Formula & Space group & Case & Functional & Remark & Result \\
\hline
LaPtInSi$_2$ (lanthanum platinum indium silicide) & Pmm2 & +2% uniaxial strain parallel to [100] & DFT-r2SCAN & doubtful: it includes the strain energy of another functional's geometry & elastic strain energy 2.733 meV atom⁻¹ \\
Si2N2O & Cmc21 & -1% biaxial strain in the (010) plane & DFT-r2SCAN & - & elastic strain energy 2.640 meV atom⁻¹; mean in-plane normal stress in the tension-positive convention -3.560 GPa \\
S5 Se3 Sn1 Ta1 W2 & P3m1 & (0001) biaxial strain, ε$_∥$ = +2.4%, ε$_⊥$ = 0 & vdW-DF-cx & doubtful: it includes the strain energy of another functional's geometry & elastic strain energy 10.71 meV atom⁻¹ \\
double perovskite Ba$_2$ZnMoO$_6$ & - & (001) biaxial strain, ε$_∥$ = -2.25%, ε$_⊥$ = 0 & MACE-MPA-0 (machine-learned potential) & - & elastic strain energy 11.73 meV atom⁻¹; mean in-plane normal stress in the tension-positive convention -6.529 GPa \\
As2 Ga5 Sb3 & R3m & +1.5% uniaxial strain parallel to [0001] & DFT-PBE & - & elastic strain energy 1.726 meV atom⁻¹; axial stress under uniaxial loading (tensile positive) 1.395 GPa \\
Al1 As1 In1 Sb1 & P3m1 & under uniaxial strain of -3% in the [11$\bar{2}$0] direction, other dimensions fixed & DFT (LDA) & doubtful & elastic strain energy 7.330 meV atom⁻¹ \\
ZrN (zirconium nitride) & P6$_3$/mmc & +2.25% (10$\bar{1}$0) biaxial strain & PET-OMat-S (machine-learned potential) & - & elastic strain energy 17.49 meV atom⁻¹; mean in-plane normal stress in the tension-positive convention 9.909 GPa \\
SiSSe & P3m1 & +2.25% shear strain between [1-100] and [0001] & r2SCAN+D3(BJ)-ATM & - & elastic strain energy 0.255 meV atom⁻¹; shearing stress (τ) 0.175 GPa \\
Pt-Pd compound Pt$_3$Pd$_5$ & Cmm2 & +1% (001) biaxial strain & MACE-MPA-0 (machine-learned potential) & - & elastic strain energy 2.857 meV atom⁻¹; mean in-plane normal stress in the tension-positive convention 2.944 GPa \\
Pt-Pd compound Pt$_4$Pd & C2/m & +1% (001) biaxial strain & EAM (force field) & - & elastic strain energy 2.506 meV atom⁻¹; mean in-plane normal stress in the tension-positive convention 2.621 GPa \\
AgCd$_2$FeTe$_4$ (silver cadmium iron telluride) & Cm & (001) biaxial strain, ε$_∥$ = +3%, ε$_⊥$ = 0 & DFT-PBE & doubtful & elastic strain energy 13.49 meV atom⁻¹ \\
TiIr$_3$O$_8$ (titanium iridium oxide) & P2/m & +1% uniaxial strain parallel to [001] & SevenNet-0 (machine-learned potential) & - & elastic strain energy 0.262 meV atom⁻¹; axial stress under uniaxial loading (tensile positive) 0.767 GPa \\